DFT results

1. clean (110) surface of NiAl, surface Ni atom (bonded to 6 Al and 4 Ni, and to Br of the adsorbate; 0.2 Å below the adsorbate-free surface's top heavy atom; one of 2 alike) beside reacted HBr (split into Br (on Al and Ni) and H (on Ni)), adsorbate coverage of 1.08 per nm²: r²SCAN+rVV10 (remark: other products may be lower) shortest bond length Ni-Al 2.40 Å, longest bond length Ni-Al 2.58 Å, shortest bond length Ni-Ni 2.80 Å, longest bond length Ni-Ni 2.89 Å, bond length Ni-Br (to the adsorbate) 2.55 Å